DFT results

At the r²SCAN+D3(BJ)-ATM level, Lu on the Sc site in Cu2O4Sc (space group C2/c, monoclinic) (1 of 4 replaced) (remark: doubtful: it includes the strain energy of another functional's geometry) shows a ΔE_sub of -0.5 eV.
At the PET-OMat-S+D3(BJ) (machine-learned potential) level, Br on the S site (site 1 of 4) in Bi5S4SbTe5 (space group P3m1, trigonal) (1 of 12 replaced) shows a ΔE_sub of -0.3 eV.
According to r²SCAN+SOC, Sc substituting for Y (next to 6 S) in Y3SeS2 (space group P-3m1) (1 in 12) has a ΔE_sub of 0.5 eV.
According to r²SCAN+rVV10, Mn on the Zr site in baddeleyite (zirconium oxide) (1 of 8 replaced) has a ΔE_sub of 6.2 eV.
At the BLYP level, Sr on the Y site (next to 2 Al, 10 Y and 1 Zn) in Al2Y8Zn (space group P-1, triclinic) (1 of 24 replaced) (remark: doubtful: it includes the strain energy of another functional's geometry) shows a ΔE_sub of 0.4 eV.
According to HSE06+D3(BJ), Si substituting for Bi (site 2 of 3) in Bi3InSe6 (space group Cm) (1 in 9) (remark: doubtful: it includes the strain energy of another functional's geometry) has a ΔE_sub of 1.0 eV.
At the SevenNet-l3i5 (machine-learned potential) level, P on the Mg site in güggenite (Cu2MgO3) (1 of 8 replaced) shows a ΔE_sub of 2.4 eV.
At the optB88-vdW level, Rh on the In site in orthorhombic lanthanum indate (1 of 8 replaced) (remark: doubtful: it includes the strain energy of another functional's geometry) shows a ΔE_sub of 1.9 eV.
According to PET-OMAD-S (machine-learned potential), Se on the S site (site 2 of 3) in PdS6Ta2 (space group C2/m, monoclinic) (1 of 18 replaced) (remark: doubtful: it includes the strain energy of another functional's geometry) has a ΔE_sub of 0.3 eV.
At the MACE-MPA-0 (machine-learned potential) level, Pt on the Pd site in PbPdTh (space group F-43m, cubic) (1 of 8 replaced) shows a ΔE_sub of -0.5 eV.
According to r2SCAN, Ta on the vanadium site (site 2 of 2) in B6NbV4 (space group Cmmm, orthorhombic) (1 of 16 replaced) (remark: doubtful: it includes the strain energy of another functional's geometry) has a ΔE_sub of 0.3 eV.
According to HSE06, Ru on the Cu site in stannite-type Cu2HgSnTe4 (1 of 8 replaced) (remark: doubtful: it includes the strain energy of another functional's geometry) has a ΔE_sub of 2.3 eV.
At the MACE-MPA-0+D3(BJ) (machine-learned potential) level, S substituting for O (site 2 of 3) in BaSiO3 (space group P212121) (1 in 24) shows a ΔE_sub of 3.0 eV.
At the r²SCAN+rVV10 level, Cs on the Ba site in Ba2O5Sc2 (space group Pbam, orthorhombic) (1 of 8 replaced) shows a ΔE_sub of 4.8 eV.
According to r²SCAN+SOC, Si on the Ge site in Ca3Ga3Ge2Pd (space group P31m, trigonal) (1 of 6 replaced) (remark: doubtful: it includes the strain energy of another functional's geometry) has a ΔE_sub of 0.4 eV.
According to vdW-DF2, Cd substituting for Mg in zinc-blende MgSe (space group F-43m) (1 in 27) has a ΔE_sub of 1.7 eV.